Bi7AsS12 (space group Pm, monoclinic) by rVV10 => electron effective mass m* 0.53 m_0
antiperovskite Ti3AlC, -1.2% biaxial strain in the (001) plane by WC => atomic volume 14.0 A^3/atom
aluminum monotelluride (space group C2/m, monoclinic) by PET-MAD-S 1.6+D3(BJ) (machine-learned potential) => atomic volume 31.3 A^3/atom
NiZnF4 (space group I-4, tetragonal) by PBEsol+SOC => max. atomic spin moment m_s 1.624 Bohr magnetons, maximum on-site orbital magnetic moment (absolute value) 0.931 Bohr magnetons
Sr2Co2GaGe (space group P4mm, tetragonal) by r2SCAN meta-GGA (remark: doubtful: it relaxed to a cell whose proportions differ from the given one's by over 8%; without LO-TO splitting) => maximum zone-center phonon frequency (no LO-TO splitting) 291 cm^-1
Cs4ZnAsP (space group R3m) by r2SCAN meta-GGA => formation energy -0.56 eV per atom
LaYS2 (space group P4/mmm) by HISS => elastic modulus C13 27.93 GPa, elastic modulus C33 230.7 GPa, elastic modulus C44 26.40 GPa, Poisson's ratio (Hill) 0.288, longitudinal wave velocity of the polycrystalline aggregate 5.497 km s⁻¹, v_t (polycrystal) 2.998 km s⁻¹
rhombohedral BiFeO3 (space group R3c), -2% biaxial strain in the (0001) plane by LAK => calculated energy band gap 2.24 eV